{"formula": "near-interface Ge dangling-bond defect backed by one Ge and two Si at SiO2 on relaxed Si0.75Ge0.25(001)", "case": "0.9 Å into the Si0.75Ge0.25 from interface 1, total charge 0, reaction: Ge• + HCl → Ge-Cl + H", "xc": "HSE06", "remark": "one path at one site in one model; the released atom ends up bonded, not free; an end point may not be fully relaxed; the path dips below its start; the path dips below its end; the products have a lower arrangement; not checked against measurements", "reaction energy (final less initial state) [eV]": -0.20}
{"formula": "near-interfacial V_O in an amorphous HfO2/SiO2 bilayer, both layers amorphous", "case": "0.6 Å into the amorphous HfO2 from interface 2, total charge +2, reaction: H in the O vacancy + H on a nearby anion → the vacancy + H2", "xc": "HSE06", "remark": "one path at one site in one model; may include a change elsewhere in the stack; the reactants have a lower arrangement; the products have a lower arrangement; not checked against measurements", "reaction energy (final less initial state) [eV]": 0.30}
{"formula": "O3≡Si• dangling bond near the SiO2/Si(001) interface", "case": "3.1 Å into the amorphous SiO2 from interface 1, total charge 0, reaction: Si-Cl + H2O → Si-OH + HCl", "xc": "HSE06", "remark": "one path at one site in one model; the reactants have a lower arrangement; the products have a lower arrangement; not checked against measurements", "reaction energy (final less initial state) [eV]": -0.55}
{"formula": "AsGaIn≡As• centre near the interface of Al2O3 on As-terminated In0.5Ga0.5As(001)", "case": "1.4 Å into the In0.5Ga0.5As from interface 2, the lower As-terminated (001) face of In0.5Ga0.5As against Al2O3, total charge 0, reaction: among the atoms of As-H + HF, a step that breaks As-H, As-H and Al-F and forms As-F and H-H", "xc": "RPBE", "remark": "one path at one site in one model; the end is hardly a minimum; not checked against measurements", "reaction energy (final less initial state) [eV]": 1.79}